Computed values

| crystal | symmetry | method | volume per atom [Å³/atom] |
|---|---|---|---|
| Ca3 Pd1 Sr1 | Pm, monoclinic | r2SCAN | 36.6 |